| Formula | Symmetry | Case | Method | Result |
|---|---|---|---|---|
| V$_{7}$Sn | I4/mmm | - | r2SCAN+SOC | electronic density of states near the Fermi level (within about 0.2 eV) 1.161 states/eV per atom |
| BaAl$_{4}$ | I4/mmm | +1.5% biaxial strain in (001), no Poisson relaxation | DFT-LDA | electronic density of states near the Fermi level (within about 0.2 eV) 0.305 states/eV per atom |
| GaBiO | R-3m | on the lattice of FeBiO | DFT (PBEsol) | electronic density of states near the Fermi level (within about 0.2 eV) 0.366 states/eV per atom |
| NbCo8 | I4/mmm | on the lattice of NbRu8 | DFT (PBEsol) | electronic density of states near the Fermi level (within about 0.2 eV) 1.361 states/eV per atom; spin polarization near the Fermi level -67.65 %; maximum spin magnetic moment on a single atom 1.676 Bohr magnetons |
| Ru7Pt | Fmm2 | - | DFT (PBEsol) | electronic density of states near the Fermi level (within about 0.2 eV) 0.854 states/eV per atom |
| RuNiCu$_{5}$Al | Pmm2 | pressure: 8 GPa | r2SCAN meta-GGA | electronic density of states near the Fermi level (within about 0.2 eV) 0.699 states/eV per atom |
| Ca$_{2}$Al$_{3}$Ga$_{5}$ | Amm2 | biaxial ε$_{∥}$ = +1%, (010) plane | r2SCAN meta-GGA | electronic density of states near the Fermi level (within about 0.2 eV) 0.208 states/eV per atom; strain energy 1.416 meV atom⁻¹; average in-plane stress (tensile positive) 1.160 GPa |
| Ta$_{2}$B | I4/mcm | - | rSCAN | electronic density of states near the Fermi level (within about 0.2 eV) 0.439 states/eV per atom |